HfO2/SiO2 on a (001)-oriented silicon substrate, O atom (bonded to 3 Hf at 1.99 to 2.19 Å; 2.8 Å from the defect's centre; 2.9 Å into the amorphous HfO2 from the SiO2/HfO2 interface nearest the channel's upper face) at an O vacancy (charge 0; 4.5 Å into the amorphous HfO2 from the SiO2/HfO2 interface nearest the channel's upper face) in a stack
functional: r2SCAN ΔSCF on HSE06 geometries
remark: atoms' shifts narrowly missed their lab check; one small model of the interface; without the defect, a final state kept from drawing electrons into an empty level; a final state kept from drawing electrons into an empty level
ΔE_B(O 1s) relative to the same atom in the defect-free system: -0.06 eV

hexagonal lanthana (#164), (O(i) + Zr(La)) complex, charge +1, on the O site with 6 La at 2.73 Å, atom: O with 1 O at 1.47 Å, 1 Zr at 2.27 Å and 3 La at 2.50 to 3.11 Å, part of the defect
functional: r2SCAN ΔSCF
remark: such values missed their lab check
O 1s core-level shift with respect to the site-averaged pristine bulk value: 2.97 eV
initial-state term of ΔE_B(O 1s) (reference: mean over O sites in the perfect lattice): 2.58 eV
screening contribution to the O 1s binding-energy shift vs. the oxygen site average in the pristine crystal: 0.39 eV

amorphous oxide with a metal composition of In:Ga:Zn = 1:3:6, O atom (neighbours Ga at 1.90 Å (which has 5 O), Zn at 1.91 Å (3 O), Zn at 2.08 Å (5 O), In at 2.63 Å (7 O); 2.97 Å from the defect) at interstitial H (charge -1; as H on metal; nearest metals Zn at 1.6 Å, Zn at 1.8 Å, Ga at 2.5 Å, Zn at 3.1 Å and In at 3.2 Å)
functional: r2SCAN ΔSCF
remark: not checked against measurements; a learned potential made the glass; usually not the lowest form at this charge; without the cell's charged background, about 0.2 eV higher per unit of positive charge
core-electron binding energy shift ΔCEBE of O 1s from the O mean in the defect-free film: -0.77 eV

amorphous HfO2 sandwiched between W(110) electrodes with 6.2 additional O atoms/nm², O atom (bonded to 2 W at 2.14 to 2.15 Å and 2 Hf at 2.26 to 2.40 Å; 3.1 Å from the defect's centre; 1.5 Å into the amorphous HfO2 from the electrode's outer plane) at N on O's site (1.3 Å outside the electrode's outer plane) in a stack
functional: PBEsol ΔSCF on r2SCAN geometries
remark: atoms' shifts narrowly missed their lab check; one small model of the interface; the stack has a lower, rebuilt form
ΔE_B(O 1s) relative to the same atom in the defect-free system: 0.16 eV
initial-state part of the defect-induced O 1s BE shift (same atom, with vs. without the defect): 0.26 eV
screening part of the defect-induced O 1s core-level shift (same atom, with vs. without the defect): -0.10 eV

sinoite (disilicon dinitride oxide), (O(N) + Al(Si)) complex, charge 0, atom: O with 2 Si at 1.72 to 1.73 Å and 1 Al at 1.88 Å, part of the defect
functional: HSE06 ΔSCF on r2SCAN geometries
remark: such values missed their lab check
ΔBE(O 1s) vs. defect-free bulk: 1.77 eV

HfO2/SiO2 on strained Si0.5Ge0.5(001) lattice-matched in plane to Si, O atom (bonded to 2 Si at 1.62 to 1.69 Å with an angle of 141°; 3.4 Å from the defect's centre; 1.0 Å into the amorphous SiO2 from the Si0.5Ge0.5/SiO2 interface at the channel's upper face) at a Si dangling bond (backed by two Si and one Ge) (charge -1; 0.2 Å into the Si0.5Ge0.5 from the Si0.5Ge0.5/SiO2 interface at the channel's upper face) in a stack
functional: r2SCAN ΔSCF on HSE06 geometries
remark: atoms' shifts narrowly missed their lab check; one small model of the interface; the alloy is an ordered stand-in
O 1s XPS peak shift on the binding-energy scale, measured from the mean position inside the defect-free amorphous SiO2 covering the top of the channel: -1.21 eV

Si0.75Ge0.25(110)/SiO2 heterostructure with the Si0.75Ge0.25 epitaxially strained to Si, O atom (bonded to 2 Si at 1.62 Å with an angle of 141°; 2.0 Å from the defect's centre; 1.8 Å into the amorphous SiO2 from the interface) at a Si dangling bond (backed by two O and one Si) with added F (charge 0; 1.7 Å into the amorphous SiO2 from the interface) in a stack
functional: PBEsol ΔSCF on HSE06 geometries
remark: atoms' shifts narrowly missed their lab check; one small model of the interface
ΔE_B(O 1s) relative to the same atom in the defect-free system: 0.18 eV
initial-state part of the defect-induced O 1s BE shift (same atom, with vs. without the defect): 0.13 eV
screening part of the defect-induced O 1s core-level shift (same atom, with vs. without the defect): 0.05 eV

a-Ta2O5 between two TiN(001) contacts (5.2 extra O/nm²), added O atom (bonded to 2 Ti at 1.81 to 1.82 Å with an angle of 102°; 1.8 Å into the amorphous Ta2O5 from the electrode's outer plane) at interstitial O (1.8 Å into the amorphous Ta2O5 from the electrode's outer plane) in a stack
functional: PBEsol ΔSCF on r2SCAN geometries
remark: atoms' shifts narrowly missed their lab check; one small model of the interface; includes a wider rearrangement of the stack; atoms move off their sites; the shift's zero is unsure by a few tenths of an eV
shift in the oxygen 1s core-electron binding energy from its mean between 3 and 5.5 Å from the metal in defect-free amorphous Ta2O5: -0.93 eV
O 1s core-level shift in the initial-state approximation, referenced to the average over sites 3–5.5 Å from the metal in defect-free a-Ta2O5: -0.08 eV
final-state binding-energy shift ΔE_final of O 1s w.r.t. the site average in pristine a-Ta2O5 at a distance of 3 to 5.5 Å from the metal: -0.85 eV

Al2O3 film on the Si(001) substrate, O atom (bonded to 3 Al at 1.87 to 1.90 Å; 5.0 Å from the defect's centre; 4.5 Å into the amorphous Al2O3 from the other interface) at an O vacancy (charge +2; 6.7 Å into the amorphous Al2O3 from the interface) in a stack
functional: r2SCAN ΔSCF on HSE06 geometries
remark: atoms' shifts narrowly missed their lab check; one small model of the interface; includes a wider rearrangement of the stack; atoms move off their sites
ΔE_B(O 1s) relative to the same atom in the defect-free system: 2.38 eV

amorphous InZnO_x (In/Zn = 5/1), O atom (neighbours Zn at 1.89 Å (which has 4 O), In at 2.07 Å (5 O), In at 2.14 Å (5 O), In at 2.34 Å (4 O); 2.79 Å from the defect) at an O vacancy (charge 0; the missing O was bonded to 3 In; nearest metals In at 1.5 Å, In at 1.9 Å, In at 2.7 Å, In at 2.8 Å and Zn at 2.9 Å)
functional: HSE06 ΔSCF on r2SCAN geometries
remark: not checked against measurements; a learned potential made the glass
core-electron binding energy shift ΔCEBE of O 1s from the O mean in the defect-free film: 0.32 eV

beta-gallium(III) oxide, (H(i) + Zr(Ga)) complex, charge 0, on the Ga site with 6 O at 1.94 to 2.07 Å, atom: O with 3 Ga at 1.87 to 1.88 Å, 2.3 Å from the defect
functional: PBEsol ΔSCF on r2SCAN geometries
remark: such values missed their lab check
ΔE_B(O 1s) relative to the same site in the perfect lattice: -0.41 eV
O 1s core-level shift with respect to the site-averaged pristine bulk value: -0.31 eV

monoclinic zirconium dioxide (#14), Au(Zr) center, charge +1, atom: O with 3 Zr at 2.07 to 2.14 Å, 2.9 Å from the defect
functional: r2SCAN ΔSCF
remark: such values missed their lab check
ΔE_B(O 1s) relative to the same site in the perfect lattice: -0.48 eV
O 1s core-level shift with respect to the site-averaged pristine bulk value: -0.25 eV
initial-state component of the oxygen 1s XPS chemical shift, referenced to the same crystallographic site in the defect-free host: -0.46 eV
final-state contribution to the O 1s core-level shift relative to the same site in the perfect crystal: -0.02 eV

amorphous oxide with a metal composition of In:Ga:Zn = 3:1:1, O atom (of those within 4 Å) whose 1s level changes most at an O vacancy holding one H (charge -1; with two electrons trapped on metals)
functional: r2SCAN ΔSCF
remark: not checked against measurements; a learned potential made the glass; without the cell's charged background, about 0.2 eV higher per unit of positive charge; most sites may ionize in a larger cell; some sites aren't minima in HSE06; some sites include a lasting rearrangement of the glass; most sites are probably less stable than at charge +1
mean O 1s core-level binding-energy shift over 30 sites (relative to the O mean in the defect-free film): -0.41 eV
shift in O 1s core-electron binding energy (ΔCEBE) from the O average of the film without defects, minimum of 30 sites: -1.49 eV
highest O 1s core-level shift among 30 sites, relative to the mean O 1s binding energy of the defect-free film: 0.58 eV
mean O 1s binding-energy shift of the 3 sites coordinated by 2 In and 1 Ga, referenced to the mean for O in the defect-free film: -0.02 eV
mean O 1s binding-energy shift of the 3 sites coordinated by 2 In and 1 Zn, referenced to the mean for O in the defect-free film: -1.07 eV
mean shift in O 1s core-electron binding energy (ΔCEBE) across the 4 sites whose first coordination shell is 3 In, measured from the O average in the defect-free film: -0.63 eV

adsorbate-free Ta (110) facet, O atom (bonded to 3 Ta of the surface) of reacted CO2 (split into CO (on Ta) and O (on Ta)), adsorption density 0.81 nm⁻²
functional: r2SCAN ΔSCF on r2SCAN+rVV10 geometries
remark: not checked against measurements; other products may be lower
ΔBE(O 1s) vs. O bonded to C in CO2(g) (adsorbate-free surface work function Φ added): -6.15 eV
O 1s BE shift, initial-state part (adsorbate-free surface WF added, reference: O bonded to C in gas-phase CO2): -0.98 eV
electronic relaxation part of the work-function-corrected oxygen 1s XPS shift vs. O attached to C in CO2 vapour (Φ of the adsorbate-free surface added): -5.17 eV

amorphous SiO2 with 4.1 OH per nm², O atom (in CH5OSi; bonded to H and Si; accepting an H bond from O) of the adsorbed product of the step O-SiHMe(OEt)* + H2O → O-SiHMe(OH)* + EtOH (earlier: SiHMe(OEt)2 binds at O-H and loses OEt as EtOH), coverage 0.69 per nm²
functional: PBEsol ΔSCF on r2SCAN+rVV10 geometries
remark: not checked against measurements; one small patch, and a learned potential made the glass; the surface is metastable, as it has a lower form; the product may have lower forms
XPS chemical shift of O 1s vs. O bonded to 2 H in H2O(g): -1.21 eV

a-SiO2-coated a-InGaZnO4 (model structure 2), O atom (bonded to 2 Zn at 1.88 Å and 1 In at 2.09 Å; 2.9 Å from the defect's centre; 1.2 Å into the amorphous InGaZnO4 from the interface) at an O vacancy with added H (charge +1; 0.1 Å into the amorphous SiO2 from the interface) in a stack
functional: r2SCAN ΔSCF on HSE06 geometries
remark: atoms' shifts narrowly missed their lab check; one small model of the interface; includes a wider rearrangement of the stack
O 1s BE shift (reference: mean peak position inside the amorphous InGaZnO4, defect absent): -0.23 eV